DFT results

When a neutral Cu vacancy in Cu1 F3 in P6322 (24-atom cell, Cu-rich) is calculated with r2SCAN (remark: doubtful), the ΔE_f is 6.09 eV.

When Be2 P4 Si1 Sn1 in I-4 is calculated with PET-OMat-S+D3(BJ) (machine-learned potential), the C44 is 73.30 GPa, the ν_VRH is 0.217, the longitudinal acoustic velocity (polycrystalline average) is 6.934 km/s, the transverse wave speed c_T in a polycrystalline solid is 4.167 km/s and the θ_D from the mean sound velocity is 526.1 K.

When a substitutional Ga impurity at the Ge site in Ge2 Hf1 O9 Sr3 in P-3m1 (1 in 6) is calculated with r2SCAN+D3(BJ)-ATM, the largest atomic spin magnetic moment is 0.060 μ_B.

When a (11-20)-oriented Be1 Te2 Zn1 surface in P3m1 (4.1 Å film) is calculated with r2SCAN+rVV10, the computed electronic band gap is 3.23 eV.